Computed values

Ti6VMn2 [C2/m] by r2SCAN → highest spin moment in any atom-centred sphere 2.90 Bohr magnetons
Rh$_2$GdSi$_2$ [I4/mmm, tetragonal] by r2SCAN → highest spin moment in any atom-centred sphere 7.14 Bohr magnetons
Au$_{31}$Mn$_9$ [P4/m, tetragonal] by r2SCAN → highest spin moment in any atom-centred sphere 4.32 Bohr magnetons
Np$_3$MnS$_6$ [Cmc2$_1$, orthorhombic] by r2SCAN → highest spin moment in any atom-centred sphere 4.08 Bohr magnetons, min E(other magnetic orders) − min E(altermagnetic orders) -8.3 meV per magnetic atom